Simulation summary

Ca4Te3Se (space group Pm-3m), Bi substituting for Ca (next to 2 Se and 4 Te), 12.5% Bi / GGA-PBEsol / lattice constant a: 6.243 Å / mean distance from the doped site to its 6 nearest neighbours: 3.186 Å / change in volume per atom: 1.875 %
InAl5P6 (space group P1), tin replacing aluminum (site 1 of 5), 1 in 10 / GGA-PBE / lattice constant a: 3.979 Å / lattice constant b: 6.454 Å / lattice constant c: 10.55 Å / mean distance from the doped site to its 4 nearest neighbours: 2.606 Å / change in volume per atom: 2.416 %